optB88-vdW gives a neutral Te interstitial in Hf3S2Se3Te (Cm) (27-atom cell, from the pure elements) (remark: doubtful: it includes the strain energy of another functional's geometry) an E_form of 2.81 eV. DFT-r2SCAN gives neutral antisite P on the Al sublattice in monoclinic indium gallium aluminum phosphide InGaAlP3 (Cc, No. 9) (36-atom supercell, referenced to the pure elements) an E_form of 3.53 eV.